Q: What does r²SCAN+U give for a CaMnF6(111) slab (Fm-3m, no. 225) (outermost layer half a plane of Ca, subsurface 3 F)?
A: The bulk CBM minus lowest unoccupied surface-state energy is 0.25 eV and the isotropic surface stress f (tensile positive) is 0.5 N/m.

Q: What does r²SCAN give for a T-lanthanum cuprate(103) slab (I4/mmm, no. 139) (outermost layer half a plane of O, subsurface O and La)?
A: The bulk CBM minus lowest unoccupied surface-state energy is 0.43 eV and the isotropic surface stress f (tensile positive) is -0.1 N/m.

Q: What does r²SCAN give for a LiCa3OsO6(10-11) slab (R-3c, no. 167) (outermost layer half a plane of LiCa, subsurface O)?
A: The bulk CBM minus lowest unoccupied surface-state energy is 0.25 eV and the isotropic surface stress f (tensile positive) is -1.0 N/m.

Q: What does r²SCAN give for a LiSrP3O9(011) slab (P-1, no. 2) (outermost layer Li, subsurface half a plane of O, SrO and O)?
A: The bulk CBM minus lowest unoccupied surface-state energy is 0.55 eV and the isotropic surface stress f (tensile positive) is -0.5 N/m.

Task: estimate the r²SCAN+U result for a BiFe(SeO3)3(001) slab (P212121, no. 19) (outermost layer Se, subsurface O).
Answer: bulk CBM minus lowest unoccupied surface-state energy 0.18 eV and isotropic surface stress f (tensile positive) -0.1 N/m

Task: estimate the r²SCAN result for a Zn2InTaN4(110) slab (Pmn21, no. 31) (outermost layer In, subsurface N).
Answer: bulk CBM minus lowest unoccupied surface-state energy 0.15 eV and isotropic surface stress f (tensile positive) -0.9 N/m

Task: estimate the r²SCAN result for the (100) surface of Ca4Ru2O9 (P21/c) (ending in half a plane of Ca over O and CaO).
Answer: bulk CBM minus lowest unoccupied surface-state energy 0.24 eV and isotropic surface stress f (tensile positive) 0.5 N/m

Task: estimate the r²SCAN+U result for the (021) surface of Ni3Se4O10Cl2 (C2/m) (ending in O (out of SeO) over Se (out of SeO) and NiO2Cl).
Answer: bulk CBM minus lowest unoccupied surface-state energy 0.35 eV and isotropic surface stress f (tensile positive) 0.5 N/m

Task: estimate the r²SCAN result for a (110) slab of HgWO4 (mercury tungstate) (C2/c, no. 15) (outermost layer half a plane of Hg, subsurface O).
Answer: bulk CBM minus lowest unoccupied surface-state energy 0.13 eV and isotropic surface stress f (tensile positive) 1.1 N/m

Q: What does r²SCAN give for the (10-11) surface of La3SnO6 (R-3) (ending in half a plane of Sn over O)?
A: The bulk CBM minus lowest unoccupied surface-state energy is 0.17 eV and the isotropic surface stress f (tensile positive) is 0.0 N/m.

Task: estimate the r²SCAN result for a SrCu2O3(110) slab (Cmmm, no. 65) (outermost layer half a plane of O, subsurface Cu, O and Sr).
Answer: bulk CBM minus lowest unoccupied surface-state energy 0.42 eV and isotropic surface stress f (tensile positive) 0.0 N/m

Q: What does r²SCAN give for the (10-1) surface of SrSnSiS4 (P21/m) (ending in Sr over S)?
A: The bulk CBM minus lowest unoccupied surface-state energy is 0.15 eV and the isotropic surface stress f (tensile positive) is 0.0 N/m.

Task: estimate the r²SCAN result for a Be2Sn2AsP3(100) slab (C2, no. 5) (outermost layer half a plane of P, subsurface BeSn).
Answer: bulk CBM minus lowest unoccupied surface-state energy 0.40 eV and isotropic surface stress f (tensile positive) 0.9 N/m

Q: What does r²SCAN+U give for the (112) surface of alpha-FeSO4 (Cmcm) (ending in O over O)?
A: The bulk CBM minus lowest unoccupied surface-state energy is 0.31 eV and the isotropic surface stress f (tensile positive) is 0.8 N/m.

Q: What does r²SCAN give for a ScNbCo2Bi2(100) slab (Pmn21, no. 31) (outermost layer ScNbCo2Bi2, subsurface ScNbCo2Bi2)?
A: The bulk CBM minus lowest unoccupied surface-state energy is 0.62 eV and the isotropic surface stress f (tensile positive) is 1.5 N/m.

Task: estimate the r²SCAN result for a Ba2PtHfO6(111) slab (Fm-3m, no. 225) (outermost layer half a plane of Pt, subsurface BaO3).
Answer: bulk CBM minus lowest unoccupied surface-state energy 1.48 eV and isotropic surface stress f (tensile positive) -1.7 N/m